Simulation summary

compound & system & theory & remark & result \\
\hline
a-Ga-Zn-O (cation ratio Ga:Zn = 1:1) & O atom (bonded to 1 Ga and 3 Zn; 3.63 Å from the defect) at an O vacancy holding one H (charge -1; as H on metal; the missing O was bonded to 2 Ga and 2 Zn; nearest metals Ga at 1.1 Å, Ga at 1.7 Å, Zn at 2.3 Å, Zn at 2.4 Å and Zn at 3.5 Å) & LAK on r²SCAN geometries & such values missed their lab check; a learned potential made the glass; metals trap two of the electrons; the sign means little, as η is near 1 & quadrupole coupling C_Q of ¹⁷O -2.29 MHz \\
amorphous mixed oxide of indium, gallium and zinc in the atomic proportions 5:1:3 & O atom (bonded to 1 In and 3 Zn; 3.33 Å from the defect) at interstitial H (charge -1; as a hydroxyl; nearest metals Zn at 2.5 Å, Zn at 2.8 Å, In at 2.8 Å, In at 2.8 Å and Zn at 2.8 Å) & DFT (r2SCAN) & such values missed their lab check; a learned potential made the glass; it may ionize in a larger cell; metals trap two of the electrons, and in HSE06 such forms are almost never as stable as charge +1; includes a lasting rearrangement of the glass & quadrupole coupling C_Q of ¹⁷O -2.98 MHz; field-gradient asymmetry η 0.59 \\